Calculated properties

reaction 6 AlH3(N(CH3)3)(g) + 2 WOF4(g) → W(s) + WO2F2(g) + 6 AlF(g) + 6 N(CH3)3(g) + 9 H2(g) / ωB97M-V with measured sublimation enthalpies (remark: this method missed its lab check) / reaction enthalpy ΔH at T = 298 K 3.42 eV
reaction MoF5(g) + 17/4 SiH4(g) → MoSi2(s) + 1/4 SiF4(g) + 2 SiF2(g) + 17/2 H2(g) / CCSD(T) with measured sublimation enthalpies and rev-vdW-DF2's formation energy of the solid / reaction enthalpy ΔH at T = 298 K -6.64 eV
reaction 1/2 [NiCl2]2(g) + 5 SiH2Cl2(g) → NiSi(s) + 4 SiHCl3(g) + 3 H2(g) / ωB97M(2) with measured sublimation enthalpies and rev-vdW-DF2's formation energy of the solid (remark: the same calculation in ωB97M-V missed its lab check) / reaction enthalpy ΔH at T = 298 K -3.30 eV
reaction Ru(C6H6)(chd)(g) + AlH(CH3)2(g) → RuAl(s) + 2 C6H6(g) + 1/2 H2(g) + 2 CH4(g), chd: 1,3-cyclohexadiene / ωB97M-V with measured sublimation enthalpies and rev-vdW-DF2's formation energy of the solid (remark: this method missed its lab check) / reaction enthalpy ΔH at T = 298 K -4.20 eV
reaction Rh(acac)(cod)(g) + 67/6 O3(g) → Rh(s) + 13 CO2(g) + 19/2 H2O(g), acac: acetylacetonate, cod: 1,5-cyclooctadiene / ωB97M(2) with measured sublimation enthalpies (remark: the same calculation in ωB97M-V missed its lab check) / reaction enthalpy ΔH at T = 298 K -93.12 eV
reaction Ni(tmeda)Cl2(g) + 3 SiH4(g) → NiSi2(s) + tmeda(g) + SiCl2(g) + 6 H2(g), tmeda: tetramethylethylenediamine / CCSD(T) with measured sublimation enthalpies and rev-vdW-DF2's formation energy of the solid / reaction enthalpy ΔH at T = 298 K -0.17 eV
reaction 1/2 [Cu(iPr-amd)]2(g) + 7/6 AlCl3(g) → Cu(s) + 7/6 AlCl(g) + CH3CH(CH3)NCHCH3(g) + 2/3 CH2CCH2(g) + HCN(g) + 7/3 HCl(g), iPr-amd: N,N'-diisopropylacetamidinate / ωB97M-V with measured sublimation enthalpies (remark: this method missed its lab check) / reaction enthalpy ΔH at T = 298 K 7.12 eV
reaction Pt(CH3)2(CO)2(g) + 3 O3(g) → Pt(s) + 5/2 CO2(g) + 3 O2(g) + 3/2 CH4(g) / CCSD(T) with measured sublimation enthalpies / reaction enthalpy ΔH at T = 298 K -13.50 eV
reaction Ir(cod)Cp(g) + 23/5 N2H4(g) → Ir(s) + 46/5 HCN(g) + 11/2 H2(g) + 19/5 CH4(g), cod: 1,5-cyclooctadiene / ωB97M(2) with measured sublimation enthalpies (remark: the same calculation in ωB97M-V missed its lab check) / reaction enthalpy ΔH at T = 298 K 3.84 eV
reaction Ni(CH2CHCH2)2(g) → Ni(s) + 4/3 CH3CHCH2(g) + C2H2(g) / ωB97M-V with measured sublimation enthalpies (remark: this method missed its lab check) / reaction enthalpy ΔH at T = 298 K 0.05 eV
reaction TiCpCl3(g) + 7/2 SiH3CH3(g) → TiSi2(s) + 3/2 SiCl2(g) + 17/4 C2H2(g) + 35/4 H2(g) / ωB97M-V with measured sublimation enthalpies and rev-vdW-DF2's formation energy of the solid (remark: this method missed its lab check) / reaction enthalpy ΔH at T = 298 K 13.05 eV
the reaction CoCp(CO)2(g) + 9/2 chd(g) → Co(s) + 9/2 C6H6(g) + 5/2 C2H4(g) + 2 CO(g) + 2 H2(g), chd: 1,3-cyclohexadiene / ωB97M(2) with measured sublimation enthalpies (remark: the same calculation in ωB97M-V missed its lab check) / reaction enthalpy ΔH at T = 298 K 1.80 eV
the reaction 8 Ti(CH3)Cl3(g) + SiCl4(g) + 4 H2(g) → TiSi(s) + 7 TiCl4(g) + 8 CH4(g) / ωB97M-V with measured sublimation enthalpies and rev-vdW-DF2's formation energy of the solid (remark: this method missed its lab check) / reaction enthalpy ΔH at T = 298 K -7.35 eV
reaction Ru(C6H6)(tmm)(g) + 10 HCHO(g) → Ru(s) + 5 C2H2(g) + 10 CO(g) + 11 H2(g), tmm: trimethylenemethane / ωB97M(2) with measured sublimation enthalpies (remark: the same calculation in ωB97M-V missed its lab check) / reaction enthalpy ΔH at T = 298 K 9.57 eV
reaction Co(acac)2(g) + 4 SiH3Cl(g) → CoSi2(s) + 3/2 CH3CCC(CH3)O(g) + 2 SiCl2(g) + 5/2 CO(g) + 17/2 H2(g), acac: acetylacetonate / ωB97M(2) with measured sublimation enthalpies and rev-vdW-DF2's formation energy of the solid (remark: the same calculation in ωB97M-V missed its lab check) / reaction enthalpy ΔH at T = 298 K 6.77 eV